Formula; Space group; Case; Theory; Remark; Result
GaAl3N4; Pm; Mg-for-Ga substitution; r²SCAN, against HSE06's band edges; -; "acceptor level above the VBM 0.97 eV; deepest defect level measured from the nearest band edge 0.97 eV"
orthorhombic antiperovskite Ca3SiO; Pnma; N in an interstitial position; a hydrogen-like model (on r²SCAN's band mass); a hydrogen-like estimate; "acceptor level above the VBM 0.00 eV; deepest defect level measured from the nearest band edge 0.00 eV"
SiO2 (silica); Cm; Ga-for-Si substitution; r²SCAN, against HSE06's band edges; -; "acceptor level above the VBM 3.03 eV; deepest defect level measured from the nearest band edge 3.03 eV; defect emission peak energy 2.85 eV; defect capture barrier Eb (classical) 1.32 eV"
CdZn4Se4S; Imm2; As-for-S substitution; r²SCAN, against HSE06's band edges; -; "acceptor level above the VBM 0.87 eV; deepest defect level measured from the nearest band edge 0.87 eV"
ZnGaPS; R3m; Ag-for-Zn substitution; r²SCAN, against HSE06's band edges; -; "acceptor level above the VBM 0.52 eV; deepest defect level measured from the nearest band edge 0.52 eV"
Sc2S3 (scandium(III) sulfide); Fddd; Ca-for-Sc substitution; a hydrogen-like model (on r²SCAN's band mass); a hydrogen-like estimate; "acceptor level above the VBM 0.02 eV; deepest defect level measured from the nearest band edge 0.02 eV"
BeZnSi2As4; I-4; Li-for-Be substitution; a hydrogen-like model (on r²SCAN's band mass); a hydrogen-like estimate; "acceptor level above the VBM 0.05 eV; deepest defect level measured from the nearest band edge 0.05 eV"
BeSnAsP; Cc; Na on Be's site; r²SCAN, against HSE06's band edges; -; "acceptor level above the VBM 0.27 eV; deepest defect level measured from the nearest band edge 0.27 eV"
pyrite-type magnesium peroxide; -; Cs-for-Mg substitution; r²SCAN, against HSE06's band edges; -; "acceptor level above the VBM 2.17 eV; deepest defect level measured from the nearest band edge 2.17 eV; defect emission peak energy 2.89 eV; defect capture barrier Eb (classical) 1.62 eV"
AgCu2AsS4; I-42m; O in an interstitial position; r²SCAN, against HSE06's band edges; -; "acceptor level above the VBM 1.10 eV; deepest defect level measured from the nearest band edge 0.38 eV"
Zn8Se7S; F-43m; N on S's site; a hydrogen-like model (on r²SCAN's band mass); a hydrogen-like estimate; "acceptor level above the VBM 0.12 eV; deepest defect level measured from the nearest band edge 0.12 eV"
Zr3Pt3Sb4; I-43d; Mg-for-Zr substitution; a hydrogen-like model (on r²SCAN's band mass); a hydrogen-like estimate; "acceptor level above the VBM 0.01 eV; deepest defect level measured from the nearest band edge 0.04 eV"
Sc2GeTe4; C2/m; antisite Ge on the Sc sublattice; a hydrogen-like model (on r²SCAN+rVV10's band mass); a hydrogen-like estimate; "acceptor level above the VBM 0.00 eV; deepest defect level measured from the nearest band edge 0.00 eV"
Cd2Sn2SbAs3; C2; interstitial F; a hydrogen-like model (on r²SCAN+rVV10's band mass); a hydrogen-like estimate; "acceptor level above the VBM 0.10 eV; deepest defect level measured from the nearest band edge 0.09 eV"
Cd2SnSiP4; I-4; Cu-for-Cd substitution; r²SCAN, against HSE06's band edges; -; "acceptor level above the VBM 0.45 eV; deepest defect level measured from the nearest band edge 0.45 eV"
Ag2CdSiTeS3; Cm; Al on Si's site; a hydrogen-like model (on r²SCAN's band mass); a hydrogen-like estimate; "acceptor level above the VBM 0.11 eV; deepest defect level measured from the nearest band edge 0.11 eV"